* a-SiO2 (4.1 OH/nm²), reaction [C2F3O2]* + Ru(tmm)(CO)3 → [C2F3O2]Ru(tmm)(CO)2* + CO (Ru(tmm)(CO)3 = tricarbonyl(trimethylenemethane)ruthenium) at a full inhibitor layer of CF3COOH (bound by CF3COOH + OH* → C2O2F3* + H2O; 3.4 per nm²), 1.45 nm² supercell: rev-vdW-DF2//r²SCAN+rVV10 (remark: not checked against measurements; an unconfirmed saddle; one patch of a glass that a learned potential made; the slab has a lower form) transition-state energy (relative to the separated reactants) 1.39 eV, activation barrier (from the adsorbed state) 1.89 eV
* amorphous oxide with a metal composition of In:Ga:Zn = 2:1:3, O atom (of a hydroxyl; neighbours Zn at 2.23 Å (which has 4 O), Zn at 2.28 Å (5 O), In at 2.35 Å (6 O), In at 2.44 Å (6 O); H at 0.974 Å; 0.97 Å from the defect) at interstitial H (charge -1; as a hydroxyl; nearest metals Zn at 2.5 Å, Zn at 2.6 Å, In at 2.7 Å, In at 2.9 Å and Zn at 2.9 Å): r²SCAN (remark: such values missed their lab check; a learned potential made the glass; it may ionize in a larger cell; metals trap two of the electrons, and in HSE06 such forms are almost never as stable as charge +1) quadrupole coupling C_Q of ¹⁷O -6.73 MHz, field-gradient asymmetry η 0.21
* gas-phase dissociative electron attachment e⁻ + HfCl(OMe) → HfCl + OCH3⁻: CCSD(T)//ωB97X-D3(BJ) (remark: not checked against measurements; the spin-orbit correction may lower a closed shell slightly too much) thermochemical threshold energy at 0 K 3.91 eV
* gas-phase reaction Ge(dmap)2 + H2O → Ge(OH)(dmap) + Hdmap, dmap: 1-dimethylamino-2-propoxo: PBE0-D3(BJ) magnitude of the transition state's imaginary frequency 872 cm-1, O-H distance in the transition state (breaking bond) 1.279 Å, Ge-O distance in the transition state (breaking bond) 2.119 Å, O-H distance in the transition state (forming bond) 1.149 Å, Ge-O distance in the transition state (forming bond) 1.972 Å
* wurtzite gallium nitride, platinum substituting for gallium (Pt_Ga): DD-RSH-CAM (remark: a charge may not be stable) highest stable charge 3 e, lowest stable charge -2 e
* am-InGaZnO4, O atom (bonded to 2 In, 1 Ga and 1 Zn; 3.74 Å from the defect) at an O vacancy holding two H (charge +2; as one H on metal and a hydroxyl; the missing O was bonded to 3 In and 1 Zn; nearest metals Zn at 1.7 Å, In at 2.2 Å, In at 2.3 Å, In at 2.5 Å and Zn at 3.0 Å): r²SCAN (remark: not checked against measurements; a learned potential made the glass; without the cell's charged background, about 0.2 eV higher per unit of positive charge; with the core hole its sign may differ) initial-state O 1s binding-energy shift (relative to its element's mean in the defect-free film) 0.95 eV, initial-state O 1s binding-energy shift (relative to the same atom without the defect) 0.44 eV
* amorphous In-Ga-Zn oxide (In:Ga:Zn = 4:1:1), O atom (bonded to 2 In and 1 Ga; 3.58 Å from the defect) at an O vacancy (charge +2; the missing O was bonded to 3 In and 1 Ga; nearest metals In at 2.2 Å, In at 2.4 Å, Ga at 2.6 Å, In at 2.8 Å and In at 3.8 Å): HSE06 on r²SCAN geometries (remark: such values missed their lab check; a learned potential made the glass) quadrupole coupling C_Q of ¹⁷O 5.21 MHz
* amorphous Si3N4 film surface with NH2 and NH site densities of 4.3 and 4.3 nm⁻², respectively, tetrakis(dimethylamido)hafnium adsorbed on a full inhibitor layer of butanoic acid (bound by nPrCOOH + NH2* → C4H7O2* + NH3; 4.3 per nm²), 1.16 nm² supercell: transition-state theory on r²SCAN+rVV10 (remark: not checked against measurements; one patch of a glass that a learned potential made; the slab has a lower form; with estimated vibrations) log10 of the rate constant of molecular desorption in s⁻¹ (150 °C) 11.7
* SiClI2* ⟶ SiI2* + Cl* at the Si-terminated (011) facet of PtSi (lattice constants b < a < c): RPBE//rev-vdW-DF2 (remark: not checked against measurements; a bond is so stretched that an adsorbate may be little more than its pieces) reaction energy (each species adsorbed separately) -0.31 eV
* SiClN(CH3)2 adsorbed on Si-terminated C49-TiSi2(021) (axes a < c < b): rev-vdW-DF2 (remark: this method missed its lab check) formation energy (against CH4(g), NH3(g), SiH4(g), HCl(g) and H2(g)) -0.49 eV
* S-doped Cu Σ5 (210)[001] symmetric tilt grain boundary (fcc), A = 0.86 nm² per solute: r²SCAN (remark: only its sign was checked against measurements) Rice-Wang change in the work of separation per solute atom (negative if embrittling) (solute at its most stable site on either fracture surface) -1.48 eV, change in the work of separation per area (solute at its most stable site on either fracture surface) -0.28 J/m²
* amorphous In-Ga-Zn oxide (In:Ga:Zn = 10:1:1), In atom (bonded to 6 O at 2.10 to 2.26 Å), defect-free, quenched sample 2: r²SCAN (remark: such values missed their lab check, which had only other elements; a learned potential made the glass) quadrupole coupling C_Q of ¹¹⁵In -125 MHz, field-gradient asymmetry η 0.62
* polar orthorhombic (Pca21) ZrO2 with N on 1.56% of the anion sites and F on 1.56% of the anion sites, stress-free, Zr32O62NF cell: LDA (remark: not checked against measurements) mean optical permittivity 5.52
* Mg2Ir5GaB2 (P4/mbm), r2SCAN lattice parameters and atomic positions: r²SCAN + SOC mean Fermi velocity 6.26 ×10⁵ m/s
* Ba-substituted polar orthorhombic HfO2 with Ba on 3.12% of cation sites and 1.56% of the O sites vacant to compensate it, (001) film, in-plane biaxial strain +3%, a single quasi-random Hf31BaO63 configuration, best (lowest) unconstrained path found for reversing P in 32 f.u.: HSE06 on r²SCAN+rVV10 geometries computed band gap (at the transition state) 5.2 eV
* gas-phase reaction Si(CH3)2(N(CH3)2)2 + cyclo[NHSiH2NHSiH2] → Si(CH3)2(N(CH3)2)(cyclo[NSiH2NHSiH2]) + HN(CH3)2, second reactant: a molecular model of a silazane ring of two Si; surface modeled: silicon nitride: transition-state theory with Eckart tunneling on PBE0-D3(BJ)//ωB97X-D3(BJ) (remark: not checked against measurements; a structure keeps a stray imaginary mode) log10 of the rate constant in cm³ molecule⁻¹ s⁻¹ (100 °C, high-pressure limit) -31.3, log10 of the rate constant in cm³ molecule⁻¹ s⁻¹ (200 °C, high-pressure limit) -28.1, log10 of the rate constant in cm³ molecule⁻¹ s⁻¹ (300 °C, high-pressure limit) -26.0, log10 of the rate constant in cm³ molecule⁻¹ s⁻¹ (400 °C, high-pressure limit) -24.5
* gas-phase reaction V(OEt)4 → V(OH)(OEt)3 + C2H4: ωB97M-V//PBE0-D3(BJ) (remark: not checked against measurements) reaction enthalpy at 298 K 65.6 kJ/mol, Gibbs energy of reaction at 298 K and 1 bar 16 kJ/mol, Gibbs energy of reaction at 500 K and 1 bar -19 kJ/mol, Gibbs energy of reaction at 700 K and 1 bar -55 kJ/mol
* electron-induced loss of a singly charged bromine cation from gas-phase SF2Br leaving neutral SF2 and 2 free electrons: CCSD(T)//ωB97X-D3(BJ) (remark: not checked against measurements) thermochemical threshold energy at 0 K 12.08 eV
* tetragonal (P42/nmc) HfO2 with Si on 6.25% of the cation sites, clamped to the polar phase's (111) plane at 0% biaxial strain, in its own lowest orientation, one quasi-random Hf30Si2O64 cell: r²SCAN+rVV10 (remark: the tetragonal cell is distorted, and is tetragonal only on average) mean Born effective charge of Si 3.90 e, mean Born effective charge of Hf 5.19 e, mean Born effective charge of O -2.55 e
* reaction Ni(acac)* → Ni* + acac* on Al/Ni-terminated NiAl(110) precovered with 12.8 Al per nm², 0.94 nm² cell, acac: acetylacetonate: rev-vdW-DF2 Ni-C distance in the transition state (breaking bond) 2.67 Å, magnitude of the transition state's imaginary frequency (rigid slab) 116 cm-1, zero-point correction to the forward barrier -0.02 eV
* a-HfO2 (6.7 OH/nm²), Mo(CO)6 adsorbed, 1.19 nm² supercell: r²SCAN+rVV10 (remark: one patch of a glass that a learned potential made) shortest distance from the molecule's O to the surface's H 2.15 Å, net Bader charge of the adsorbed molecule -0.03 e
* zinc-blende GaAs (F-43m), S on As's site next to Si on As's site, charge 0, Cs symmetry, local vibrational mode: the highest of 3: r²SCAN isotope shift of the harmonic wavenumber (³⁰Si in place of ²⁸Si at the defect's Si) -10.7 cm-1
* one Zr atom on suspended single-layer 1H-MoS2 with two adjacent S2 double vacancies, each an empty column: RPBE on r²SCAN+rVV10 geometries (remark: the same calculation in r2SCAN+rVV10 missed its lab check; a lower state that displaces an atom of the sheet isn't counted) binding energy (at its deepest site, against the free atom, positive if bound) 6.07 eV, energy relative to an adatom on the pristine sheet (at its deepest site) -3.55 eV
* aqueous conversion of [Cr(HPO4)(H2O)5]⁺ (octahedral, quartet, ligand bound by 1 phosphoryl O, protonated at phosphoryl O) to [Cr(HPO4)(H2O)4]⁺ (octahedral, quartet, ligand bound by 2 phosphoryl O, protonated at phosphoryl O), balanced by liquid water; ligand, in any protonation state: phosphate: LC-ωPBE-D3(BJ)/SMD//B3LYP-D4 with no outer waters (remark: not checked against measurements) standard Gibbs energy change at 25 °C 5.8 kJ/mol